When Y on Hf's site next to a vacancy of O in HfO2 [Pca21] (charge 0, spin 1/2, on the O site with 3 Hf at a mean 2.10 Å, about C1 symmetry, nucleus: O with 4 Hf at 2.09 to 2.33 Å, 2.2 Å from the atom with the most spin) is calculated with r²SCAN on HSE06 geometries (remark: the electron may be partly the host's own; in a test radical the isotropic part was over 25% off the all-electron value), the isotropic ¹⁷O hyperfine coupling a is -19.1 MHz and the axial ¹⁷O hyperfine coupling b (A∥ = a + 2b) is -5.22 MHz.
We ran hybrid DFT (HSE06) on interstitial Ru in α-Al2O3 [R-3c] (charge +3, spin 1/2, about C1 symmetry, nucleus: O with 4 Al at 1.88 to 2.17 Å and 1 Ru at 2.05 Å, 2.05 Å from the atom with the most spin) and found that its isotropic ¹⁷O hyperfine coupling a is -0.54 MHz, its axial ¹⁷O hyperfine coupling b (A∥ = a + 2b) is -4.76 MHz, its quadrupole coupling eQVzz/h of ¹⁷O is -3.06 MHz, its field-gradient asymmetry η is 0.36, its net spin on the atom (in its Voronoi cell) is 0.030 electrons and its net p spin on the atom (in its PAW sphere) is 0.015 electrons.
We ran PBEsol on HSE06 geometries on Y on Zr's site in monoclinic ZrO2 [P21/c] (charge +1, spin 1, about C1 symmetry, nucleus: O with 3 Zr at 2.09 to 2.40 Å and 1 O at 2.26 Å, 2.68 Å from the atom with the most spin) (remark: a lower, rearranged state exists) and found that its isotropic ¹⁷O hyperfine coupling a is -22.1 MHz, its axial ¹⁷O hyperfine coupling b (A∥ = a + 2b) is -27.4 MHz, its quadrupole coupling eQVzz/h of ¹⁷O is -5.61 MHz and its net spin on the atom (in its Voronoi cell) is 0.508 electrons.
When the point defect Ag$_{Hf}$ in HfZrO$_4$ [Pc] (polar orthorhombic phase, Hf and Zr in alternate (001) planes, charge +1, spin 1, about C1 symmetry, nucleus: O with 1 Ag at 2.06 Å, 1 Hf at 2.20 Å and 2 Zr at 2.20 to 2.34 Å, 2.52 Å from the atom with the most spin) is calculated with DD-PBE0 on HSE06 geometries (remark: a lower, rearranged state exists), the isotropic ¹⁷O hyperfine coupling a is -10.6 MHz, the axial ¹⁷O hyperfine coupling b (A∥ = a + 2b) is -5.67 MHz, the quadrupole coupling eQVzz/h of ¹⁷O is -5.30 MHz and the net spin on the atom (in its Voronoi cell) is 0.086 electrons.